Calculated properties

| formula | system | theory | remark | segregation energy from a substitutional site in bulk NiAl (negative if bound) (most stable site) [eV] |
|---|---|---|---|---|
| Al substituting for Ni at the Σ7 (321)[-111] symmetric tilt grain boundary in CsCl-type NiAl | one antisite atom per 0.92 nm² | RPBE | not checked against measurements | -0.85 |